DFT results

According to MACE-MPA-0 (machine-learned potential), TiHfMoSi6 (P2) has a shear modulus (Hill average) of 116.7 GPa, a Young's modulus (Hill average) of 291.3 GPa, a Poisson's ratio (Hill average) of 0.248, a longitudinal speed of sound in a polycrystal of 7.492 km/s, a transverse speed of sound in a polycrystal of 4.334 km/s and an elastic Debye temperature of 586.2 K.
At the PET-OMat-S (machine-learned potential) level, Mg$_2$Pb$_5$S$_4$Se$_3$ (R3m) shows a shear modulus (Hill average) of 25.09 GPa, a Young's modulus (Hill average) of 64.68 GPa, an elastic constant C11 of 76.83 GPa, an elastic constant C12 of 33.38 GPa, an elastic constant C13 of 39.51 GPa and an elastic constant C33 of 82.32 GPa.
According to PET-MAD-S 1.6 (machine-learned potential), Cs2SeI4 (I4/mmm) has a shear modulus (Hill average) of 4.73 GPa, a Young's modulus (Hill average) of 11.80 GPa, an elastic constant C11 of 12.67 GPa, an elastic constant C12 of 4.40 GPa, an elastic constant C13 of 5.81 GPa and an elastic constant C33 of 12.58 GPa.
According to MACE-MPA-0 (machine-learned potential), TiAl$_2$Si (I-4m2) has a shear modulus (Hill average) of 84.81 GPa, a Young's modulus (Hill average) of 205.3 GPa, an elastic constant C11 of 204.2 GPa, an elastic constant C12 of 118.3 GPa, an elastic constant C13 of 51.14 GPa and an elastic constant C33 of 218.1 GPa.
According to SevenNet-l3i5 (machine-learned potential), NdTaSbO (P4/nmm) has a shear modulus (Hill average) of 24.22 GPa, a Young's modulus (Hill average) of 67.03 GPa, an elastic constant C11 of 128.0 GPa, an elastic constant C12 of 117.9 GPa, an elastic constant C13 of 83.62 GPa and an elastic constant C33 of 92.31 GPa.
At the PBEsol level, AgGa3As2Te2 (P-4m2) shows a shear modulus (Hill average) of 23.31 GPa, a Young's modulus (Hill average) of 61.58 GPa, an elastic constant C11 of 90.73 GPa, an elastic constant C12 of 33.47 GPa, an elastic constant C13 of 45.74 GPa and an elastic constant C33 of 85.41 GPa.
According to PET-OMAD-S (machine-learned potential), YAuCu (I4mm) has a shear modulus (Hill average) of 32.31 GPa, a Young's modulus (Hill average) of 87.42 GPa, an elastic constant C11 of 120.5 GPa, an elastic constant C12 of 76.53 GPa, an elastic constant C13 of 86.54 GPa and an elastic constant C33 of 169.9 GPa.
According to MACE-MPA-0 (machine-learned potential), Cd$_2$Hg$_2$SSe$_3$ (P3m1) has a shear modulus (Hill average) of 12.61 GPa, a Young's modulus (Hill average) of 34.27 GPa, an elastic constant C11 of 57.42 GPa, an elastic constant C12 of 34.97 GPa, an elastic constant C13 of 27.66 GPa and an elastic constant C33 of 70.08 GPa.
According to PET-OMat-S (machine-learned potential), Cr$_3$Fe$_3$Ir$_2$N$_2$ (Fmmm) has a shear modulus (Hill average) of 111.3 GPa, a Young's modulus (Hill average) of 266.4 GPa, a highest zone-centre vibration of the computed cell of 668.6 cm⁻¹, a Poisson's ratio (Hill average) of 0.197, a longitudinal speed of sound in a polycrystal of 5.176 km/s and a transverse speed of sound in a polycrystal of 3.180 km/s.
According to SevenNet-l3i5 (machine-learned potential), AgTlSnF$_6$ (P312) has a shear modulus (Hill average) of 6.43 GPa, a Young's modulus (Hill average) of 17.55 GPa, an elastic constant C11 of 41.38 GPa, an elastic constant C12 of 30.47 GPa, an elastic constant C13 of 16.12 GPa and an elastic constant C33 of 18.58 GPa.
At the PBEsol level, Mg3AsCl3 (Pm-3m) shows a shear modulus (Hill average) of 34.80 GPa, a Young's modulus (Hill average) of 85.67 GPa, an elastic constant C11 of 105.8 GPa, an elastic constant C12 of 26.69 GPa and an elastic constant C44 of 31.95 GPa.
According to PET-OMat-S (machine-learned potential), TaRuIrCu (Pmmm) has a shear modulus (Hill average) of 109.5 GPa, a Young's modulus (Hill average) of 285.3 GPa, a Poisson's ratio (Hill average) of 0.303, a longitudinal speed of sound in a polycrystal of 5.014 km/s, a transverse speed of sound in a polycrystal of 2.664 km/s and an elastic Debye temperature of 363.6 K.
At the PBEsol level, Sr$_3$Mg$_3$N$_2$Sb$_2$ (Fmmm) shows a shear modulus (Hill average) of 47.53 GPa, a Young's modulus (Hill average) of 113.6 GPa, a highest zone-centre vibration of the computed cell of 408.8 cm⁻¹, a Poisson's ratio (Hill average) of 0.195, a longitudinal speed of sound in a polycrystal of 5.204 km/s and a transverse speed of sound in a polycrystal of 3.203 km/s.
At the PET-MAD-S 1.6 (machine-learned potential) level, Cs$_4$Li$_4$PoTe$_3$ (I4mm) shows a shear modulus (Hill average) of 9.60 GPa, a Young's modulus (Hill average) of 24.26 GPa, an elastic constant C11 of 36.94 GPa, an elastic constant C12 of 3.46 GPa, an elastic constant C13 of 11.39 GPa and an elastic constant C33 of 27.44 GPa.
According to PET-MAD-S 1.6 (machine-learned potential), V5MoSi2 (P-4m2) has a shear modulus (Hill average) of 106.0 GPa, a Young's modulus (Hill average) of 270.6 GPa, an elastic constant C11 of 348.4 GPa, an elastic constant C12 of 131.7 GPa, an elastic constant C13 of 125.7 GPa and an elastic constant C33 of 352.7 GPa.
At the PET-OMAD-S (machine-learned potential) level, Al$_2$W$_5$ (R-3m) shows a shear modulus (Hill average) of 66.35 GPa, a Young's modulus (Hill average) of 181.2 GPa, an elastic constant C11 of 371.8 GPa, an elastic constant C12 of 186.2 GPa, an elastic constant C13 of 118.4 GPa and an elastic constant C33 of 431.5 GPa.
At the PET-OMat-S+D3(BJ) (machine-learned potential) level, In2Al5As7 (I-4m2) shows a shear modulus (Hill average) of 34.32 GPa, a Young's modulus (Hill average) of 87.99 GPa, an elastic constant C11 of 121.0 GPa, an elastic constant C12 of 29.62 GPa, an elastic constant C13 of 52.06 GPa and an elastic constant C33 of 96.25 GPa.
At the PBEsol level, chalcopyrite CuTlSe$_2$ shows a shear modulus (Hill average) of 18.87 GPa, a Young's modulus (Hill average) of 50.94 GPa, an elastic constant C11 of 70.45 GPa, an elastic constant C12 of 49.57 GPa, an elastic constant C13 of 49.08 GPa and an elastic constant C33 of 71.60 GPa.
According to MACE-MPA-0 (machine-learned potential), TiZrCGe (P-6m2) has a shear modulus (Hill average) of 78.30 GPa, a Young's modulus (Hill average) of 199.4 GPa, an elastic constant C11 of 252.2 GPa, an elastic constant C12 of 101.2 GPa, an elastic constant C13 of 102.8 GPa and an elastic constant C33 of 207.2 GPa.
According to PET-OMAD-S (machine-learned potential), NbPt (Pmma) has a shear modulus (Hill average) of 99.60 GPa, a Young's modulus (Hill average) of 260.4 GPa, a Poisson's ratio (Hill average) of 0.307, a longitudinal speed of sound in a polycrystal of 4.883 km/s, a transverse speed of sound in a polycrystal of 2.574 km/s and an elastic Debye temperature of 340.7 K.
According to PBEsol, KRb3Br3ClF4 (Amm2, no. 38) has a shear modulus (Hill average) of 8.16 GPa, a Young's modulus (Hill average) of 21.70 GPa, a highest zone-centre vibration of the computed cell of 348.8 cm⁻¹, an energy of mixing from KRb3Cl4F4 and KRb3Br4F4 in the Amm2 structure of -0.308 meV/atom, a Poisson's ratio (Hill average) of 0.330 and a longitudinal speed of sound in a polycrystal of 3.011 km/s.
At the MACE-MPA-0 (machine-learned potential) level, Sr3Sc2Au2O5Se2 (I4/mmm) shows a shear modulus (Hill average) of 33.78 GPa, a Young's modulus (Hill average) of 89.79 GPa, an elastic constant C11 of 154.1 GPa, an elastic constant C12 of 85.44 GPa, an elastic constant C13 of 56.14 GPa and an elastic constant C33 of 108.5 GPa.
At the PBEsol level, Cu$_2$ZnSnSe$_2$S$_2$ (Pmn2$_1$) shows a shear modulus (Hill average) of 27.44 GPa, a Young's modulus (Hill average) of 73.02 GPa, a highest zone-centre vibration of the computed cell of 320.2 cm⁻¹, an energy of mixing from Cu2ZnSnS4 and Cu2ZnSnSe4 in the Pmn21 structure of 7.593 meV/atom, a Poisson's ratio (Hill average) of 0.331 and a longitudinal speed of sound in a polycrystal of 4.532 km/s.
According to PET-OMAD-S (machine-learned potential), Zr$_4$AlC$_2$As (P-6m2) has a shear modulus (Hill average) of 83.08 GPa, a Young's modulus (Hill average) of 206.2 GPa, an elastic constant C11 of 230.7 GPa, an elastic constant C12 of 80.37 GPa, an elastic constant C13 of 88.57 GPa and an elastic constant C33 of 217.8 GPa.